Computed values

Q: What does r²SCAN give for an unsaturated Ga bond with As_2O back-bonds near the interface of Al2O3 on cation-terminated In0.5Ga0.5As(001) (0.5 Å into the In0.5Ga0.5As from interface 1, the upper cation-terminated (001) face of In0.5Ga0.5As against Al2O3, total charge 0, reaction: among the atoms of Ga-H + HCl, a step that breaks Cl-H and forms In-Cl, Al-O and H-H) (remark: one path at one site in one model; a more direct path may be much lower; the H2 is bound to the site; not checked against measurements)?
A: The transition-state energy ETS referenced to the isolated neutral passivated dangling bond and HCl(g) is -0.01 eV.

Q: What does HISS give for a C dangling bond back-bonded to three Si atoms near the interface of SiO2 on the polar (0001) and (000-1) faces of 4H-SiC (0.8 Å into the 4H-SiC from interface 2, the C face, (000-1), of 4H-SiC against SiO2, total charge 0, reaction: C-H + HCl → C-Cl + H2) (remark: one path at one site in one model; not checked against measurements)?
A: The transition-state energy ETS referenced to the isolated neutral passivated dangling bond and HCl(g) is 6.97 eV and the ΔE(∞), reactants and products each at infinite separation is 2.19 eV.